Computed values

HSE06 run on V_O near the Al2O3/In0.5Ga0.5As(110) interface, 3.3 Å into the amorphous Al2O3 from interface 2, the lower (110) face of In0.5Ga0.5As against Al2O3, at a site bonded to 3 Al (remark: one site in one model; shallow levels aren't counted) finished: q (E_VBM ≤ EF ≤ E_CBM, In0.5Ga0.5As) = 0.00 e